First-principles data

| crystal | system | theory | remark | result |
|---|---|---|---|---|
| amorphous Si3N4 surface with 4.3 NH2 nm⁻² and 4.3 NH nm⁻² | tricarbonyl(trimethylenemethane)ruthenium adsorbed on a full inhibitor layer of benzenethiol (bound by PhSH + NH2* → C6H5S* + NH3; 3.4 per nm²), 1.16 nm² cell, gas at 10 Pa | transition-state theory on optB88-vdW//r2SCAN+rVV10 | not checked against measurements; one patch of a glass that a learned potential made; the slab has a lower form; with estimated vibrations | log10 of the equilibrium fractional coverage by the intact molecule, ignoring reactions (250 °C) -8.3 |
| bare W(110) | HfCl4 adsorbed on a full inhibitor layer of acetic acid (bound by AcOH → C2H3O2* + ½ H2; 7.4 per nm²), less one molecule per cell,, 1.48 nm² cell, gas at 10 Pa | transition-state theory on optB88-vdW//r2SCAN+rVV10 | not checked against measurements; a better pose may have been missed; with estimated vibrations | log10 of the equilibrium fractional coverage by the intact molecule, ignoring reactions (250 °C) -8.9 |
| non-crystalline SiO2 with 4.1 surface OH groups per square nanometer | MoO2Cl2 adsorbed on a full inhibitor layer of butyl(dimethylamino)dimethylsilane (bound by SiMe2(nBu)(NMe2) + H* → SiC6H15* + C2H7N; 2.1 per nm²), 1.45 nm² cell, gas at 10 Pa | transition-state theory on r2SCAN+rVV10 | not checked against measurements; one patch of a glass that a learned potential made; the slab has a lower form; with estimated vibrations | log10 of the equilibrium fractional coverage by the intact molecule, ignoring reactions (400 °C) -9.4 |
| non-crystalline HfO2 with 6.7 surface OH groups per square nanometer | tetrakis(tert-butoxo)hafnium adsorbed on a full inhibitor layer of butylphosphonic acid (bound by BuPO3H2 + OH* → PC4H10O3* + H2O; 3.3 per nm²), less one molecule per cell,, 1.19 nm² cell, gas at 10 Pa | transition-state theory on ωB97M-V//r2SCAN+rVV10 | not checked against measurements; crowded by its periodic images; one patch of a glass that a learned potential made; with estimated vibrations | log10 of the equilibrium fractional coverage by the intact molecule, ignoring reactions (250 °C) -3.5 |